With r2SCAN, we obtain for CdIrF6 (space group R-3, rhombohedral) (remark: doubtful: two programs disagree under PBEsol) a mean nearest-neighbor separation of 1.979 angstrom, a cell parameter a of 5.143 angstrom, a lattice parameter c of 14.63 angstrom and a ⟨d_NN⟩ (Ir site, 6-fold coordination) of 1.943 angstrom. With r2SCAN, we obtain for Cs2SiGeH6 (space group Pm) (on the lattice of Rb2SiGeH6) a mean nearest-neighbor separation of 1.846 angstrom and a ⟨d_NN⟩ (Cs site, 9-fold coordination) of 3.016 angstrom. Calculations on BaCa3S4 (space group Cmmm) (+4.5% shear strain between [001] and [100]) with r2SCAN yield a mean nearest-neighbor separation of 2.843 angstrom, a shortest Ba–neighbor distance in the first coordination shell of 3.003 angstrom and a longest Ba bond length in the first coordination shell of 3.126 angstrom. Calculations on Pb2TiS3Se3 (space group P3m1, trigonal) (at the lattice parameters of Sn2TiS3Se3) with r2SCAN+D3(BJ) yield a mean nearest-neighbor separation of 2.623 angstrom and a ⟨d_NN⟩ (Pb site, 6-fold coordination) of 2.700 angstrom.